With r2SCAN meta-GGA, we obtain for orthorhombic CrN₄NaPu₂ (Cmcm) a total DOS at the Fermi energy calculated with SOC of 0.42 per eV per atom. Calculations on tetragonal NbPdZn₂ (P4/mmm) with r2SCAN meta-GGA yield a Fermi-level density of states of 0.39 per eV per atom.